r²SCAN run on Cd4ZnS4Te in R3m finished: E_form = -0.7 eV atom⁻¹
r²SCAN+SOC run on Zr2Ti2VN5 in R-3m, Na substituting for Zr, 1 in 8 (remark: doubtful: the cells may differ in a second way, such as a distortion that only some of them made, so their differences needn't come from the stated change) finished: ΔE_sub = 1.7 eV
optB86b-vdW run on ZnNi7 in Fm-3m, #225 finished: density of states within about 0.4 eV of the Fermi energy = 1.322 states/eV per atom, electron spin polarization in an energy window around EF = -43.63 %, largest atomic spin magnetic moment = 0.490 Bohr magnetons
r²SCAN run on Ni7Zr4Ge6 in Im-3m, #229, neutral Zr antisite on the Ni site (ZrNi) (4-fold site), 34-atom simulation cell, with respect to the elemental phases finished: formation enthalpy = 2.1 eV
HSE06 run on Al2Ga2As3Sb in Cmm2, #35, neutral As vacancy (VAs) (site 2 of 2), supercell size: 32 atoms finished: calculated largest gap near EF = 0.694 eV, calculated energy separation between the highest filled and lowest empty states = 0.000 eV
HSE06 run on Ag2Ba4N in P21/m, #11, (010) surface, thickness t = 11.5 Å finished: calculated VBM–CBM gap = 0.0 eV
r²SCAN run on La5NS4 in R-3m, #166, (11-20) surface, thickness t = 4.0 Å finished: specific surface energy = 1.0 J m-2
r²SCANh run on RbYIn2I6 in R3, neutral Y interstitial, 30-atom cell finished: calculated largest gap near EF = 1.148 eV, calculated energy separation between the highest filled and lowest empty states = 1.012 eV, total spin moment per cell = 1 Bohr magnetons, largest atomic spin magnetic moment = 0.297 Bohr magnetons